Simulation summary

With r2SCAN meta-GGA, we obtain for Pca2₁ Hf₀.₅Zr₀.₅O₂ with Al on 6.25% and Ta on 6.25% of the cation sites (film orientation (001), biaxial strain -2%, alloy model: one Hf₁₄Zr₁₄Al₂Ta₂O₆₄ SQS, domain state: single, tensor axes: 1 = long axis, 3 = P direction from the fluorite reference) (remark: not checked against measurements) an effective d33 of a film clamped by its substrate, along the film normal of -1.75 pm/V.
Calculations on Li and Sc co-doped wurtzite ZnO (25% and 25% of cation sites, respectively) (stress-free, Zn₂₄Li₁₂Sc₁₂O₄₈ SQS supercell, one configuration, monodomain) with HSE06 hybrid DFT (remark: the same calculation in r2SCAN+rVV10 missed its lab check) yield an effective piezoelectric coefficient d33,f of a clamped film along c of 26.06 pm/V.
Calculations on wurtzite GaN doped with 50% Sc on the cation sites (film orientation (0001), 0% biaxial strain, single quasi-random Ga₂₄Sc₂₄N₄₈ supercell, mono-domain) with DFT (PBEsol) (remark: the same calculation in r2SCAN+rVV10 missed its lab check) yield an effective d33 of a film clamped by its substrate, along the film normal of 19.70 pm/V.
With r2SCAN+rVV10, we obtain for Mg and Ti co-doped wurtzite AlN (8.33% and 8.33% of cation sites, respectively) (film orientation (0001), -3% biaxial strain, single quasi-random Al₄₀Mg₄Ti₄N₄₈ supercell, mono-domain) (remark: this method missed its lab check) an effective d33 of a film clamped by its substrate, along the film normal of 2.96 pm/V.
Calculations on HfO₂ (polar orthorhombic Pca2₁) doped with Gd on 6.25% of the cation sublattice and charge-balanced by vacancies on 1.56% of O sites (film orientation (001), biaxial strain -2%, alloy model: one Hf₃₀Gd₂O₆₃ SQS, domain state: single, tensor axes: 1 = long axis, 3 = P direction from the fluorite reference) with r2SCAN meta-GGA (remark: not checked against measurements) yield an effective d33 of a film clamped by its substrate, along the film normal of -1.82 pm/V.
Calculations on polar orthorhombic (Pca21) Hf0.5Zr0.5O2 ((101) film at -3% biaxial strain, one quasi-random Hf16Zr16O64 cell, single domain, axis 1 the long one and 3 along the polarization as counted from fluorite) with DFT-LDA (remark: not checked against measurements) yield an effective d33 of a film clamped by its substrate, along the film normal of -5.88 pm/V.
Calculations on Pca2₁ ZrO₂ (single-domain (111) epitaxial film at 0% in-plane biaxial strain, 1 ∥ long axis, 3 ∥ polarization defined relative to the fluorite phase) with DFT (PBEsol) (remark: not checked against measurements) yield an effective d33 of a film clamped by its substrate, along the film normal of -2.19 pm/V.
With r2SCAN+rVV10, we obtain for HfO₂ (polar orthorhombic Pca2₁) doped with Sc on 6.25% of the cation sublattice and charge-balanced by vacancies on 1.56% of O sites (film orientation (111), biaxial strain +1%, alloy model: one Hf₃₀Sc₂O₆₃ SQS, domain state: single, tensor axes: 1 = long axis, 3 = P direction from the fluorite reference) (remark: not checked against measurements) an effective d33 of a film clamped by its substrate, along the film normal of -0.81 pm/V.